## Al4CN2O in I-42m
SevenNet-l3i5 (machine-learned potential) results
formation energy: -1.35 eV per atom

## orthorhombic perovskite YGaO3
DFT (PBEsol) results
hole mass (harmonic mean over directions): 1.131 m_e